We ran GGA-PBEsol on Mg5ZnO6 (P-4m2) (at 3 GPa) (remark: without LO-TO splitting) and found that its highest phonon wavenumber at q = 0 (without LO–TO splitting) is 723 cm-1.